Computed values

Formula  Space group  measured  Theory  Result
Mg3Pt2Zn4  P-3m1  -  DFT (r2SCAN)  energy width ΔE of the hyperbolic window 0.00 eV; interband ε_2 averaged over 800–2500 nm 35
CeAuBi2  P4/nmm  -  r²SCAN+rVV10  absolute local spin moment on Ce including SOC 1.00 μ_B
C10H2I2O2S2  P21/c  -  r²SCAN+rVV10  principal EFG component V_zz at the H site 2.73 ×10²¹ V/m²; H quadrupolar asymmetry parameter η_Q 0.05; abs(C_Q) for H 0.189 MHz; highest ν_NQR(H) 0.144 MHz; principal EFG component V_zz at the O site -17.6 ×10²¹ V/m²; O quadrupolar asymmetry parameter η_Q 0.19
BaPt2Ga5  Immm  -  DFT (r2SCAN)  single-crystal elastic constant C44 36.5 GPa; single-crystal elastic constant C55 37.7 GPa; single-crystal elastic constant C66 54.7 GPa
LiTl2U2S6  C2/m  -  r²SCAN+rVV10  average Bader volume of Li 4.2 Å^3; average Bader volume of Tl 31.3 Å^3; average Bader volume of U 18.9 Å^3; average Bader volume of S 31.3 Å^3
Nb3CS3  P21/m  -  DFT (r2SCAN)  ΔH_f -1.09 eV/atom
La2(SO4)3  R-3c  La2(SO4)3 (C2/c): density 3.6 g/cm³ (given as specific gravity)  DFT (r2SCAN)  formation energy relative to the convex hull 42 meV atom⁻¹; cohesive energy of the solid 5.29 eV/atom; ρ 2.82 g/cm³
Sc3AgO  Pm-3m  -  DFT (r2SCAN)  volume-normalized absorption cross section of a small nanosphere in water (400–700 nm) 21 μm²/μm³; volume-normalized absorption cross section of a small nanosphere in water (700–1350 nm) 6.1 μm²/μm³
Pd5PtZn4  P4/mmm  -  DFT (r2SCAN)  lightness in the CIE L*a*b* color space 81; CIE a* 1; b* coordinate in CIELAB colour space 7; CIELAB chroma C* 7
Y2Bi2O7  P2_1  -  DFT (r2SCAN)  Pugh ratio (K/G) 2.14; longitudinal speed of sound 4.89 km s⁻¹; shear-wave speed c_s 2.63 km s⁻¹; mean sound velocity v_m 2.93 km s⁻¹; Debye temperature 358 K; κ_L,min 0.95 W/(m K)
UCoAl4  P-62m  -  DFT (r2SCAN)  volume-normalized absorption cross section of a small nanosphere in water (400–700 nm) 12 μm²/μm³; volume-normalized absorption cross section of a small nanosphere in water (700–1350 nm) 3.8 μm²/μm³
Li5Cu(PO4)2  Pm  -  r²SCAN + SOC  SOC-induced valence-band spin splitting 4 meV; spin-splitting parameter α of the valence band 0.05 eV Å; spin splitting of the conduction band 0.00 meV
LiTaSiO5  P21/c  -  DFT (r2SCAN)  abs(C_Q) for Ta 704 MHz; highest ν_NQR(Ta) 141 MHz; principal EFG component V_zz at the Si site -1.09 ×10²¹ V/m²; Si quadrupolar asymmetry parameter η_Q 0.24
C6H8Ag5N3O11S2  C2/m  -  r²SCAN+rVV10  mean Bader charge on silver atoms 0.68 e; mean Bader charge on carbon atoms 0.16 e; mean Bader charge on oxygen atoms -1.13 e; mean Bader charge on nitrogen atoms -0.46 e; mean Bader charge on hydrogen atoms 0.35 e; mean Bader charge on sulfur atoms 3.33 e
RbCu2TaSe4  Ama2  -  r²SCAN+rVV10  splitting of the top two valence bands 0.00 eV
Na2Ti(PO4)2  P-3  -  DFT (r2SCAN)  mean Bader charge on sodium atoms 0.91 e; mean Bader charge on titanium atoms 2.46 e; mean Bader charge on phosphorus atoms 3.88 e; mean Bader charge on oxygen atoms -1.50 e